## gallium(III) phosphide, Va_P-Zn_Ga pair, charge +1, spin 1/2, about C3v symmetry, nucleus: P with 4 Ga at 2.36 Å, 5.79 Å from the atom with the most spin, mean of 6 alike
HSE06 results
remark: this charge is never the stable one
net spin on the atom (in its Voronoi cell): 0.004 electrons
net s spin on the atom (in its PAW sphere): 0.001 electrons
net p spin on the atom (in its PAW sphere): 0.002 electrons

## beta-trisilicon tetranitride (P63/m), point defect Re_Si, charge +2, spin 1/2, about Cs symmetry, nucleus: Si with 4 N at 1.71 to 1.79 Å, 3.17 Å from the atom with the most spin
r2SCAN on HSE06 geometries results
net spin on the atom (in its Voronoi cell): 0.007 electrons

## rutile (titania), point defect Ta_Ti, charge 0, spin 1/2, about C2v symmetry, nucleus: Ti with 6 O at 2.00 to 2.03 Å, with the most spin
r2SCAN on HSE06 geometries results
remark: the defect's images may have set the spin's place
net spin on the atom (in its Voronoi cell): 0.483 electrons

## 4H-SiC (P63mc), interstitial Mo, 4H polytype, charge +1, spin 1/2, about C3v symmetry, nucleus: Si with 4 C at 1.88 to 1.89 Å, 3.67 Å from the atom with the most spin, mean of 3 alike
DD-PBE0 on HSE06 geometries results
net spin on the atom (in its Voronoi cell): 0.005 electrons

## germanium, point defect Mg_Ge, at the measured lattice, charge -1, spin 1/2, about Cs symmetry, nucleus: Ge with 4 Ge at 2.45 Å, 3.88 Å from the atom with the most spin, mean of 2 alike
PBEsol on HSE06 geometries results
remark: not fully relaxed; probably depends on the cell's size; sensitive to the k-mesh
net spin on the atom (in its Voronoi cell): 0.025 electrons

## zinc blende SiGe, Va_Si-Sn_Ge pair, an ordered alloy, charge 0, spin 1, about C3v symmetry, nucleus: Ge with 4 Si at 2.40 to 2.44 Å, 4.04 Å from the atom with the most spin, mean of 3 alike
r2SCAN on HSE06 geometries results
remark: the ground state is unsure; probably depends on the cell's size
net spin on the atom (in its Voronoi cell): 0.020 electrons

## elemental silicon, Se_Si-Al_Si pair, charge 0, spin 1/2, about C3v symmetry, nucleus: Si with 4 Si at 2.36 Å, 3.86 Å from the atom with the most spin, mean of 3 alike
HSE06 results
remark: probably depends on the cell's size
net spin on the atom (in its Voronoi cell): 0.009 electrons
net s spin on the atom (in its PAW sphere): 0.001 electrons
net p spin on the atom (in its PAW sphere): 0.001 electrons

## alpha-quartz SiO2 (P3221), Sn on Si's site next to interstitial Cu, charge +2, spin 1/2, about C1 symmetry, nucleus: Si with 4 O at 1.57 to 1.68 Å, 2.75 Å from the atom with the most spin
DD-PBE0 on HSE06 geometries results
net spin on the atom (in its Voronoi cell): 0.000 electrons